V_O with 2 H added near the interface of Al2O3 on As-terminated In0.5Ga0.5As(001), depth 1.0 Å into a-Al2O3 above interface 1, the upper In0.5Ga0.5As(001) face with As termination; HSE06 (remark: one site in one model; includes a wider rearrangement of the stack; not checked against measurements); binding energy (positive if bound) relative to 2 separate atoms of interstitial H 5.0 Å into the amorphous Al2O3 (Fermi level at the VBM of In0.5Ga0.5As) 0.93 eV; binding energy (positive if bound) relative to 2 separate atoms of interstitial H 5.0 Å into the amorphous Al2O3 (Fermi level at mid-gap of In0.5Ga0.5As) 0.41 eV; binding energy (positive if bound) relative to 2 separate atoms of interstitial H 5.0 Å into the amorphous Al2O3 (Fermi level at the CBM of In0.5Ga0.5As) -0.11 eV